Simulation summary

We ran r2SCAN on r2SCAN+rVV10 geometries on a free-standing (100) film of 4 cation layers cut from polar orthorhombic (Pca21) HfO2 (polar axis c, with 2 H2O taken up on each face per 25 Å² cell) (remark: the same calculation in r2SCAN+rVV10 missed its lab check) and found that its γ_surf (mean of both faces, relative to the crystal and free H2O at 0 K) is -0.1 J/m^2 and its adsorption energy per H2O relative to the bare film (negative if favorable) is -1.376 eV.